Task: estimate the r2SCAN+rVV10 result for Pd₂GeSi (space group P2₁, No. 4).
Answer: ΔE_f -0.3 eV atom⁻¹

Q: What does DFT-r2SCAN give for CoIr₃Si₄ (space group Pm, No. 6)?
A: The ΔE_f is -0.6 eV atom⁻¹.

Q: What does DFT-PBEsol give for YAlO3 (space group Pnma)?
A: The ΔE_f is -3.5 eV atom⁻¹.
Experiment gives it a formation enthalpy of -1813.4 kJ/mol (perovskite, 298 K).

Q: What does DFT-PBEsol give for Ru4SiGe (space group P-6m2) (remark: doubtful: it includes the strain energy of another functional's geometry)?
A: The ΔE_f is 0.0 eV atom⁻¹.

Task: estimate the PET-OMat-S (machine-learned potential) result for FeMoPBi (space group Pm, No. 6).
Answer: ΔE_f 0.1 eV atom⁻¹

Q: What does PET-OMat-S (machine-learned potential) give for B2 FeCo?
A: The ΔE_f is -0.1 eV atom⁻¹.

Q: What does DFT-PBEsol give for CuAl₃ (space group Cmmm, No. 65)?
A: The ΔE_f is -0.1 eV atom⁻¹.

Q: What does SevenNet-l3i5 (machine-learned potential) give for IrCuAl5 (space group Cm)?
A: The ΔE_f is -0.4 eV atom⁻¹.

Q: What does WC give for AlGa₅N₆ (space group P31m, No. 157) (remark: doubtful: it includes the strain energy of another functional's geometry)?
A: The ΔE_f is -0.9 eV atom⁻¹.

Q: What does DFT-PBEsol give for ZnSiN₂ (space group P6̄m2, No. 187) (remark: doubtful)?
A: The ΔE_f is 0.3 eV atom⁻¹.

Task: estimate the SevenNet-l3i5 (machine-learned potential) result for SnGe₃Se₄ (space group Pm, No. 6) (remark: doubtful: it includes the strain energy of another functional's geometry).
Answer: ΔE_f -0.3 eV atom⁻¹

Task: estimate the DFT-PBE result for BaSrSn (space group Imm2, No. 44).
Answer: ΔE_f -0.5 eV atom⁻¹

Task: estimate the DFT-PBEsol result for Ge₅SSe₄ (space group R3̄m, No. 166).
Answer: ΔE_f -0.2 eV atom⁻¹

Task: estimate the DFT (LDA) result for Au₂AgSn₃ (space group R3̄c, No. 167) (remark: doubtful: it includes the strain energy of another functional's geometry).
Answer: ΔE_f -0.2 eV atom⁻¹

Q: What does PET-OMat-S (machine-learned potential) give for LiY3Pd2Mg2 (space group R-3m)?
A: The ΔE_f is -0.3 eV atom⁻¹.

Task: estimate the PET-OMAD-S (machine-learned potential) result for IrPtGe₂ (space group Pmc2₁, No. 26).
Answer: ΔE_f -0.4 eV atom⁻¹

Q: What does SevenNet-0 (machine-learned potential) give for Ta₃Nb₂C₅ (space group C2/m, No. 12)?
A: The ΔE_f is -0.6 eV atom⁻¹.

Task: estimate the optB88-vdW result for GeSn₃S₅Se₃ (space group Pm, No. 6).
Answer: ΔE_f -0.4 eV atom⁻¹

Task: estimate the DFT-PBE result for TiCo₃ (space group I4/mmm, No. 139).
Answer: ΔE_f -0.2 eV atom⁻¹

Task: estimate the PET-OMat-S (machine-learned potential) result for Ge2Au2Te5 (space group P-3m1) (P-3m1 order with 0% unlike pairs) (remark: doubtful: it includes the strain energy of another functional's geometry).
Answer: ΔE_f -0.1 eV atom⁻¹

Task: estimate the DFT-r2SCAN result for Ba₂CaWO₆ (space group I4/m, No. 87) (remark: doubtful: it includes the strain energy of another functional's geometry).
Answer: ΔE_f -3.0 eV atom⁻¹

Q: What does DFT (LDA) give for Pt₄AgAuIn₂ (space group P4/mmm, No. 123)?
A: The ΔE_f is -0.3 eV atom⁻¹.

Q: What does MACE-MPA-0 (machine-learned potential) give for Sn3GeO8 (space group R-3)?
A: The ΔE_f is -1.7 eV atom⁻¹.

Task: estimate the DFT (LDA) result for ScTaO₄ (space group Pnc2, No. 30) (remark: doubtful: it includes the strain energy of another functional's geometry).
Answer: ΔE_f -3.6 eV atom⁻¹